Crystal & Space group & Case & Method & Remark & Result \\
\hline
single Ir atom on free-standing ML 1H-MoSe2 with one empty Se column & - & - & HSE06+rVV10 on r2SCAN+rVV10 geometries & not checked against measurements; leaving the opening costs more & energy barrier for passing through the monolayer from the landing site 0.40 eV \\
pristine iridium (111) substrate & - & C atom (bonded to 3 H and Al) of intact adsorbed AlMe2(OiPr), coverage 0.98 per nm² & r2SCAN ΔSCF on r2SCAN+rVV10 geometries & its lab check passed, but had no case like this; partly dissociated, with a bond stretched by over 18% & binding energy E_b of the carbon 1s level with respect to the Fermi energy after calibration to one experimental line 283.07 eV \\
hexagonal Hf5GaSn3 & P63/mcm, #193 & r2SCAN structure & r2SCAN with spin–orbit coupling & - & ρλ along the a axis at constant λ 31.1 ×10⁻¹⁶ Ω m²; resistivity–mean free path product for transport along c, constant-λ approximation 14.1 ×10⁻¹⁶ Ω m²; ρ·λ (constant-MFP model, with ρ taken as 3/Tr σ) 22.2 ×10⁻¹⁶ Ω m² \\
dissociation of adsorbed CH2CCHCCH2 into CH2CCHCCH* and H* on Al-terminated RuAl(100) & - & - & harmonic transition-state theory on rev-vdW-DF2 & this method missed its lab check on barriers & lg(k_fwd/s⁻¹) at 200 °C 3.6; lg(k_fwd/s⁻¹) at 300 °C 5.1; lg(k_fwd/s⁻¹) at 400 °C 6.1; log10 of the reverse reaction rate per site in s⁻¹ at unit coverages and 300 °C 6.5 \\
gaseous RuCpMe(CO) & - & name: carbonyl(cyclopentadienyl)(methyl)ruthenium & PBE0-D3(BJ)//ωB97X-D3(BJ) & not checked against measurements & vertical ionisation energy (VIE) 7.56 eV; first adiabatic ionization energy 7.17 eV; EA_vert 0.86 eV; adiabatic electron affinity (AEA) 1.33 eV; VDE (anion) 1.71 eV \\
Ni(CH3CH(CH3)NC(CH3)NC(CH3)CH3) adsorbate on the NiAl(110) slab with a terminating layer of Al and Ni & - & - & optB88-vdW//rev-vdW-DF2 & the same calculation in rev-vdW-DF2 missed its lab check & formation energy (reference phases: Ni(s), CH4(g), NH3(g), H2(g)) 6.62 eV \\
an isolated pair of neutral H and Zr atoms & - & lowest electronic state found, spin-unrestricted & scalar-relativistic MP2 & unlike r2SCAN's & N_α − N_β at R = 0.35 Å 3; N_α − N_β at R = 0.4 Å 3; N_α − N_β at R = 0.6 Å 1; N_α − N_β at R = 0.7 Å 1; N_α − N_β at R = 1.2 Å 1; N_α − N_β at R = 1.3 Å 1 \\
gas-phase reaction C6H5NH2 + cyclo[CH2SiH2CH2SiH2] → C6H5NHSiH2CH2SiH2CH3 & - & second reactant: a molecular model of a carbosilane ring of two Si; surface modeled: a low-k organosilicate & transition-state theory with Eckart tunneling on r2SCAN-D4//ωB97X-D3(BJ) & not checked against measurements & log₁₀ of the rate coefficient in cm³ molecule⁻¹ s⁻¹ at 100 °C in the high-pressure limit -34.4; log₁₀ of the rate coefficient in cm³ molecule⁻¹ s⁻¹ at 200 °C in the high-pressure limit -30.4; log₁₀ of the rate coefficient in cm³ molecule⁻¹ s⁻¹ at 300 °C in the high-pressure limit -27.7; log₁₀ of the rate coefficient in cm³ molecule⁻¹ s⁻¹ at 400 °C in the high-pressure limit -25.9 \\
amorphous indium gallium zinc oxide with an atomic ratio of In:Ga:Zn = 2:3:1 & - & O atom (of a hydroxyl; neighbours Zn at 1.96 Å (which has 4 O), In at 2.20 Å (4 O), In at 2.23 Å (6 O); H at 0.992 Å; 0.99 Å from the defect) at interstitial H (charge -1; as a hydroxyl; nearest metals Zn at 2.5 Å, Ga at 2.6 Å, In at 2.8 Å, In at 2.9 Å and In at 3.0 Å) & DFT (r2SCAN) & not checked against measurements; a learned potential made the glass; metals trap two of the electrons, and in HSE06 such forms are almost never as stable as charge +1; includes a lasting rearrangement of the glass; without the cell's charged background, about 0.2 eV higher per unit of positive charge; with the core hole its sign may differ & initial-state contribution to the O 1s binding energy shift from the average over O atoms in the defect-free film -0.15 eV; initial-state ΔBE(O 1s) vs. the same atom without the defect 0.31 eV \\
bare bixbyite In2O3(111) & - & O atom (in C5H7O2; bonded to C, and to In of the surface; one of 2 alike) of reacted acetylacetone (enol) (split into C5H7O2 (on In) and H (on O)), coverage 0.56 per nm² & r2SCAN ΔSCF on r2SCAN+rVV10 geometries & other products may be lower & O 1s core-level binding energy (CLBE, from the surface's pre-adsorption vacuum level, aligned to one measured peak) 536.75 eV; XPS chemical shift of O 1s from the substrate component 1.81 eV; O 1s core-level shift excluding final-state screening, relative to the same line of the substrate 0.74 eV; final-state term of ΔE_B(O 1s) relative to the substrate peak 1.07 eV \\
wurtzite AlN doped with 8.33% Sc on the cation sites & - & (0001) film at +3% biaxial strain, one quasi-random Al44Sc4N48 cell & DFT-PBEsol & the same calculation in r2SCAN+rVV10 missed its lab check & optical dielectric constant normal to the c-axis 4.86; ε_zz^∞ (z ∥ c) 5.10 \\
amorphous indium gallium zinc oxide with an atomic ratio of In:Ga:Zn = 1:3:2 & - & O atom (bonded to 2 Ga and 2 Zn; 3.77 Å from the defect) at interstitial H (charge +1; as a hydroxyl; nearest metals Ga at 2.5 Å, Ga at 2.6 Å, In at 2.9 Å, In at 3.3 Å and Zn at 3.5 Å) & LAK on r2SCAN geometries & such values missed their lab check; a learned potential made the glass; the sign means little, as η is near 1 & ¹⁷O C_Q 2.69 MHz \\